Computed values

r²SCAN predicts that the (100) surface of BaPdGe3 in I4mm (6.8 Å film) has a mean distance to the closest neighbouring atom of 2.706 angstrom, a slab thickness between the outermost nuclei of 4.748 angstrom and a minimum interatomic distance of 2.446 angstrom. HSE06+D3 gives a 2D slab of CdI2-type silicon disulfide in P-3m1, No. 164 (1-layer) a mean distance to the closest neighbouring atom of 2.290 angstrom, a thickness between the outermost atoms of 2.608 angstrom and a lattice constant a of 3.260 angstrom. GGA-PBEsol gives the Ni2Co3Fe (11-20) surface in P3m1, No. 156 (7.4-Å-thick slab) a mean distance to the closest neighbouring atom of 2.361 angstrom, a slab thickness between the outermost nuclei of 6.233 angstrom and a minimum interatomic distance of 2.325 angstrom. HSE predicts that the AgScCs2F6 (110) surface in Fm-3m, No. 225 (12.6-Å-thick slab) has a mean distance to the closest neighbouring atom of 2.261 angstrom, a slab thickness between the outermost nuclei of 12.05 angstrom and a minimum interatomic distance of 1.946 angstrom. r²SCAN gives the (110) surface of TiSnS3Se in Imm2 (5.0 Å film) a mean distance to the closest neighbouring atom of 2.367 angstrom, a slab thickness between the outermost nuclei of 3.900 angstrom and a minimum interatomic distance of 2.250 angstrom. r²SCAN gives the ordered Sr0.5Ca0.5TiO3 (100) surface in I-42m, No. 121 (5.4-Å-thick slab) a mean distance to the closest neighbouring atom of 1.955 angstrom, a slab thickness between the outermost nuclei of 4.573 angstrom and a minimum interatomic distance of 1.773 angstrom. HSE predicts that the wurtzite manganese(II) selenide (10-10) surface (7.2-Å-thick slab) (remark: not the ground state) has a mean distance to the closest neighbouring atom of 2.494 angstrom, a slab thickness between the outermost nuclei of 5.278 angstrom and a minimum interatomic distance of 2.453 angstrom. r²SCAN gives the Ni8ScP2 (001) surface in C2/m, No. 12 (6.7-Å-thick slab) a mean distance to the closest neighbouring atom of 2.192 angstrom, a slab thickness between the outermost nuclei of 4.975 angstrom and a minimum interatomic distance of 2.114 angstrom. HSE gives the RhKRb2Cl6 (10-10) surface in P-3m1, No. 164 (12.1-Å-thick slab) a mean distance to the closest neighbouring atom of 2.608 angstrom, a slab thickness between the outermost nuclei of 10.15 angstrom and a minimum interatomic distance of 2.353 angstrom. GGA-PBEsol gives the (11-20) surface of W2MoN3 in P-6m2 (7.1 Å film) a mean distance to the closest neighbouring atom of 2.100 angstrom, a slab thickness between the outermost nuclei of 5.553 angstrom and a minimum interatomic distance of 2.041 angstrom. r²SCAN predicts that the BiWSc2O8 (010) surface in Cmmm, No. 65 (6.9-Å-thick slab) has a mean distance to the closest neighbouring atom of 1.966 angstrom, a slab thickness between the outermost nuclei of 6.315 angstrom and a minimum interatomic distance of 1.798 angstrom. r²SCAN predicts that the (110) surface of Zr6C3N2 in C2/m (4.7 Å film) has a mean distance to the closest neighbouring atom of 2.151 angstrom, a slab thickness between the outermost nuclei of 3.621 angstrom and a minimum interatomic distance of 2.122 angstrom.